Computed values

Calculations on CdZn5S6 (P3m1) with GLLB-SC yield a hole mass (harmonic mean over directions) of 0.650 m_e.
Calculations on orthorhombic InAlSb2 (Pmn21) with HSE06@PBE yield a calculated smallest direct gap of 1.094 eV.
Calculations on hexagonal W5N6 (P63/mcm) (on the lattice of Ta5N6) with LDA yield a density of states within about 0.4 eV of the Fermi level of 0.466 states/eV per atom.
Calculations on EuSiN2 (P3m1) with PBEsol+U yield a largest spin moment on one atom of 6.790 μB.